{"formula": "a-InGaZnO4 (cooling rate 3 K/ps)", "case": "O atom (bonded to 3 In and 1 Zn; 3.43 Å from the defect) at interstitial H (charge -1; as a hydroxyl; nearest metals Zn at 2.5 Å, Ga at 2.7 Å, Ga at 2.8 Å, Zn at 2.8 Å and In at 2.9 Å)", "xc": "LAK on r2SCAN geometries", "remark": "such values missed their lab check; a learned potential made the glass; metals trap two of the electrons, and in HSE06 such forms are almost never as stable as charge +1", "nuclear quadrupole coupling constant C_Q of ¹⁷O [MHz]": 1.33}